First-principles data

PBE+rVV10L predicts that Mn9AgIr2N3 [P-3m1] (remark: doubtful: it includes the strain energy of another functional's geometry) has an energy of mixing ΔE_mix (reference states: Mn₃IrN and Mn₃AgN, both in space group Pm-3m) of -1.274 meV atom⁻¹.